Q: What does r²SCAN give for NaSnAs (Pca21)?
A: The conduction-band effective mass is 0.44 m₀.

Q: What does r2SCAN+rVV10 give for trigonal Pb2SeBr2 (P-3m1, #164)?
A: The conduction-band effective mass is 0.33 m₀.